MnTa2Se2S4 (space group Cc)
functional: r²SCAN+rVV10
E_F-referenced center of mass of the occupied S 3p partial DOS: -3.39 eV

AlAg₄Ba (space group P6̄m2, hexagonal)
functional: r2SCAN meta-GGA
C_abs/V of a small sphere in water (400–700 nm): 34 μm²/μm³
C_abs/V of a small sphere in water (700–1350 nm): 3.0 μm²/μm³

RhMnLaP₂ (space group I4̄m2, tetragonal)
functional: r2SCAN meta-GGA
maximum spin moment within an atomic sphere: 3.35 μB

CrTiO4 (space group C2/m)
functional: r²SCAN+U shifted to the HSE06 gap
calculated E_onset − E_g: 0.16 eV
lowest photon energy with direct absorption coefficient α_dir ≥ 10 μm⁻¹: 2.34 eV
absorption coefficient at 589 nm from direct transitions: 0.00 per μm
ideal solar cell efficiency for a 0.5 μm thick absorber with direct absorption only: 16.0 %

Nb₃SBr₇ (space group P3m1, trigonal)
functional: r²SCAN+rVV10
m_e* in the ab plane: 8.4 m_0
m_e* along c: 1.4 m_0

AgRhSrAs (space group P4/nmm, tetragonal)
functional: r2SCAN meta-GGA
C_abs/V of a small sphere in water (400–700 nm): 27 μm²/μm³
C_abs/V of a small sphere in water (700–1350 nm): 7.4 μm²/μm³

Ga₂BaSi₂O₈ (space group C2/c, monoclinic)
functional: r2SCAN meta-GGA
Ba 5p orbital occupancy per atom: 5.9
normalized first moment of the occupied Ba 5p projected density of states about the VBM: -10.06 eV
Ga 4s orbital occupancy per atom: 0.5
normalized first moment of the occupied Ga 4s projected density of states about the VBM: -6.05 eV
Ga 4p orbital occupancy per atom: 0.8
normalized first moment of the occupied Ga 4p projected density of states about the VBM: -3.44 eV

C₅H₆BrNO₄S (space group P2₁/c, monoclinic)
functional: r²SCAN+rVV10
electron density-of-states effective mass: 9.1 m_0
effective density of states for electrons at T = 300 K: 6.9e+20 cm⁻³
E_CB2 − E_CB1: 0.00 eV
hole effective mass: 12 m_0
DOS effective mass m*_DOS (holes): 9.8 m_0
VB effective density of states at 300 K: 7.7e+20 cm⁻³